Computed values

TiCu2Al (Fm-3m) (+1% biaxial strain in the (110) plane) was studied in EAM (force field), where its lowest q = 0 optical phonon frequency ν_opt (minus sign if imaginary) equals 143.7 1/cm.

Within r2SCAN, zinc hexafluorozirconate (R-3) (+1.6% strain applied along the [0001] axis) is found to have a lowest q = 0 optical phonon frequency ν_opt (minus sign if imaginary) of 20.55 1/cm, a direction-averaged optical dielectric constant of 2.115, an isotropically averaged refractive index n(λ → ∞) of 1.454 and an optical birefringence (extraordinary minus ordinary) of 0.009.

tungsten digermanide (I4/mmm) (+0.5% strain applied along the [110] axis) was studied in v2-sregTM, where its near-Fermi-level density of states (DOS, window half-width ≈ 0.2 eV) equals 0.238 states/eV per atom and its mean carrier speed at the Fermi energy equals 4.417 10⁵ m/s.

Within r²SCAN+SOC, VTaCSe2 (P3m1) (remark: doubtful: it includes the strain energy of another functional's geometry) is found to have an E_f of -0.82 eV atom⁻¹.

silicon ditelluride (Ibam) was studied in rev-vdW-DF2, where its cell volume per atom equals 34.1 Å3/atom.

Within r2SCAN, Ti3Co2Cu (P4/mmm) is found to have a near-Fermi-level density of states (DOS, window half-width ≈ 0.4 eV) of 0.747 states/eV per atom, a spin polarisation of the electronic states near the Fermi level of 26.05 % and a largest atomic spin magnetic moment of 1.464 Bohr magnetons.

Within PET-MAD-S 1.6 (machine-learned potential), Fr2Rb2Cu3AgTe4 (Cm) is found to have a cell volume per atom of 33.9 Å3/atom.

Ti3ReNi2 (P4/mmm) (+1.5% strain applied along the [100] axis) was studied in MACE-MPA-0 (machine-learned potential), where its strain energy equals 1.555 meV atom⁻¹ and its longitudinal stress in uniaxial tension (+) or compression (−) equals 2.364 GPa.

Within MN12-L, Sr2AlO3H (I4mm) (+1.5% (110) biaxial strain) is found to have a theoretical min. direct gap of 4.506 eV.

TaAgAl (I4mm) was studied in r²SCAN+D3(BJ), where its near-Fermi-level density of states (DOS, window half-width ≈ 0.2 eV) equals 0.454 states/eV per atom, its mean carrier speed at the Fermi energy equals 4.398 10⁵ m/s, its ħω_p (directional average) equals 4.299 eV, its basal-plane Drude plasma energy ħω_p equals 4.534 eV, its c-axis unscreened plasma energy equals 3.788 eV and its directionally averaged resistivity–mean free path product equals 14.80 10⁻¹⁶ Ω m².

NbWV2Si4 (Pmm2) was studied in r2SCAN, where its density equals 7.165 g/cc, its average nearest-neighbor distance ⟨dNN⟩ equals 2.521 Å, its lattice parameter a equals 3.091 Å, its b-axis length equals 7.689 Å, its unit-cell edge length c equals 4.787 Å and its average V-site bond length (12 nearest neighbors) equals 2.716 Å.

Within optB88-vdW, tin ditelluride (I4/mmm) is found to have a cell volume per atom of 32.6 Å3/atom.